Calculated properties

Formula, Space group, Functional, Lightness in the CIE L*a*b* color space, CIELAB a*, CIE b*, C*
YAu2Sn2 intermetallic, P21/m, r2SCAN, 82, -1, 1, 2